Compound & Space group & Case & Functional & Strain energy [meV/atom] & Tangential stress [GPa] \\
\hline
In5P4As & R3m, rhombohedral & shear strain of +2.25% between the [0001] and [1-100] directions & PET-MAD-S 1.6 (machine-learned potential) & 1.011 & 0.550 \\